Calculations on KGdSeS in P2/m with MACE-MPA-0 (machine-learned potential) yield a cell volume per atom of 29 Å³ per atom.
Calculations on YLuLa6O2 in P4/mmm (1 + 1 superlattice) with HSE06 hybrid DFT yield a formation energy of -1.2 eV atom⁻¹.
With DFT (PBEsol), we obtain for Co1 Fe2 Pt1 in P$\bar{6}$m2, #187 a formation energy of 0.0 eV atom⁻¹.
With WC, we obtain for Co1 Cr1 Ge1 in P6$_3$/mmc, #194 a density of states within about 0.4 eV of the Fermi energy of 1.066 states/eV per atom, an electron spin polarization in an energy window around E$_F$ of 26.89 % and a max. atomic spin moment m$_s$ of 1.520 μB.
Calculations on Co4 Nb1 Ta1 in F$\bar{4}$3m, #216 (superlattice, 1/1 stacking) with PBEsol+DMFT yield a largest screened d-shell local moment in the paramagnetic phase of 0.230 μB, a largest instantaneous d-shell moment m$_{inst}$ of 1.746 μB and a quasiparticle mass enhancement factor m*/m$_b$ of 1.373.
With SG4, we obtain for Hf1 N1 Ti1 in P2/m, #10 (remark: doubtful: it includes the strain energy of another functional's geometry) a formation energy of -1.3 eV atom⁻¹.
Calculations on Co3 Ir2 in I4/mmm, #139 with PET-OMat-S (machine-learned potential) yield a cell volume per atom of 12 Å³ per atom.
With r2SCAN meta-GGA, we obtain for Zr4TeSe in C2/m a density of states within about 0.4 eV of the Fermi energy of 0.542 states/eV per atom.
Calculations on Co4 Mn1 Nb1 in Pmma, #51 (superlattice, 2/2 stacking) with OFR2 yield a density of states within about 0.4 eV of the Fermi energy of 1.135 states/eV per atom, an electron spin polarization in an energy window around E$_F$ of -32.54 % and a max. atomic spin moment m$_s$ of 3.605 μB.
Calculations on Au2 Fe1 Ga4 Re1 in P2/m, #10 (superlattice, 2/2 stacking) with r2SCAN meta-GGA yield a density of states within about 0.4 eV of the Fermi energy of 0.449 states/eV per atom, an electron spin polarization in an energy window around E$_F$ of -23.60 % and a max. atomic spin moment m$_s$ of 2.721 μB.
With DFT (PBEsol), we obtain for Cr3 Cu1 in Pm$\bar{3}$n, #223 a formation energy of 0.2 eV atom⁻¹.
With DFT (PBEsol), we obtain for Pb1 Sn1 W6 in F4$_1$32, #210 (superlattice, 2/2 stacking) a density of states within about 0.4 eV of the Fermi energy of 0.509 states/eV per atom.
Calculations on Au2 Ni1 O4 Rh1 in R$\bar{3}$m, #166 (superlattice, 1/1 stacking) with r2SCAN meta-GGA yield a ρ$_{calc}$ of 10.62 g/cc, an average nearest-neighbor distance ⟨d$_{NN}$⟩ of 2.016 Å, a length of lattice vector a of 3.030 Å, a unit-cell parameter c of 36.56 Å, an avg. distance from Rh to its 6 NNs of 2.034 Å and an avg. distance from Ni to its 6 NNs of 1.995 Å.
Calculations on AlB2-type lutetium diboride in P6/mmm, #191 with DFT (PBEsol) yield a formation energy of -0.8 eV atom⁻¹.
Calculations on Al8 Co1 Fe2 Mn1 in P4/mmm, #123 (superlattice, 2/2 stacking) with PET-OMat-S (machine-learned potential) yield a cell volume per atom of 13 Å³ per atom.
Calculations on Co1 S1 Te1 in Pmn2$_1$, #31 with DFT (PBEsol) yield a formation energy of -0.3 eV atom⁻¹.
With MACE-MPA-0 (machine-learned potential), we obtain for Al1 In1 Se2 in Pmmm, #47 (superlattice, 3/3 stacking) a formation energy of -0.5 eV atom⁻¹.
Calculations on Nb2 S1 Se1 in Pmm2, #25 (superlattice, 1/1 stacking) with r2SCAN meta-GGA yield an avg. distance from Se to its 6 NNs of 2.676 Å.
Calculations on Ag4 Pd1 in Immm, #71 with PET-OMAD-S (machine-learned potential) yield a bulk modulus B$_0$ of 127 GPa.
Calculations on Bi2 Ga2 Sn1 in I4/mmm, #139 with PBEsol+D3 yield a formation energy of 0.1 eV atom⁻¹.
Calculations on Au1 Ni2 Pd2 in Pmmm, #47 (superlattice, 1/1 stacking) with r2SCAN meta-GGA yield a density of states within about 0.4 eV of the Fermi energy of 0.969 states/eV per atom, an electron spin polarization in an energy window around E$_F$ of -66.49 % and a max. atomic spin moment m$_s$ of 0.943 μB.
Calculations on Lu1 Sc1 Se4 in P4/nmm, #129 (superlattice, 2/2 stacking) with DFT (PBEsol) yield a formation energy of -1.4 eV atom⁻¹.
With r2SCAN meta-GGA, we obtain for Hf3 N1 in R$\bar{3}$c, #167 a density of states within about 0.4 eV of the Fermi energy of 0.597 states/eV per atom.
With PET-OMat-S (machine-learned potential), we obtain for Pd1 V2 in P4/nmm, #129 a G$_{Hill}$ of 44.54 GPa, a modulus of elasticity (Hill average) of 123.1 GPa, a C11 of 225.1 GPa, a C12 of 151.7 GPa, a C13 of 148.7 GPa and a C33 of 211.9 GPa.
With DFT (PBEsol), we obtain for Fe1 Sc1 Se1 Si1 in C2/m, #12 (superlattice, 2/2 stacking) a calculated band gap of 0.0 eV.
Calculations on Cd1 Hg2 S4 Zn1 in Cm, #8 (superlattice, 1/1 stacking) with PET-MAD-S 1.6 (machine-learned potential) yield a bulk modulus B$_0$ of 60 GPa.
With MVS, we obtain for SnSe$_2$ (stannic selenide) in I$\bar{4}$2d, #122 a median photon energy hν for optical transitions of 5.670 eV.
Calculations on Cd3 Hg3 S4 Se2 in P1, #1 (superlattice, 1/1 stacking) with TASK yield an electron effective mass of 0.10 m_0.
Calculations on Ge1 Zr2 in I4/mcm, #140 with BLYP (remark: doubtful: it includes the strain energy of another functional's geometry) yield a formation energy of -0.6 eV atom⁻¹.
With mBEEF, we obtain for BaGa3Al in I4mm a density of states within about 0.4 eV of the Fermi energy of 0.282 states/eV per atom.
Calculations on Al2 As1 In1 N1 P1 in Pc, #7 (superlattice, 2/2 stacking) with r2SCAN meta-GGA yield a formation energy of -0.5 eV atom⁻¹.
Calculations on Co1 Ir2 Mn1 in P4/mmm, #123 with r2SCAN+rVV10 (remark: doubtful) yield a calculated band gap of 0.0 eV.